Computed values

LDA gives cubic zirconium sulfide ZrS₂ (Fd3̄m) a formation enthalpy of -1.69 eV atom⁻¹. Experiment gives ZrS2 (P-3m1) a formation enthalpy of -135.3 kcal/mol, or -1.956 eV/atom (298 K). PBEsol gives monoclinic BaSrSn₄ intermetallic (P2/m) a formation enthalpy of -0.59 eV atom⁻¹.